DFT results

| Formula | Symmetry | System | Method | Remark | Isotropic ⁵⁷Fe hyperfine coupling constant A_iso [MHz] | Anisotropic ⁵⁷Fe hyperfine coupling constant b (A∥ = a + 2b) [MHz] |
|---|---|---|---|---|---|---|
| GaN | - | interstitial beryllium complexed with an iron substitutional on gallium (Be_i–Fe_Ga), charge +2, spin 5/2, about Cs symmetry, nucleus: Fe with 4 N at 1.95 to 2.10 Å, part of the defect and with the most spin | PBEsol on HSE06 geometries | transition-metal guests' couplings missed their lab check; the orbital term is left out, and may be large | -10.5 | -0.15 |
| beta-Ga2O3 | C2/m | Fe on Ga's site next to S on O's site, charge 0, spin 5/2, on the O site with 3 Ga at a mean 1.91 Å and the Ga site with 6 O at a mean 2.00 Å, about C1 symmetry, nucleus: Fe with 5 O at 1.94 to 2.15 Å and 1 S at 2.31 Å, part of the defect and with the most spin | r²SCAN on HSE06 geometries | transition-metal guests' couplings missed their lab check; the orbital term is left out, and may be large | -15.8 | -0.39 |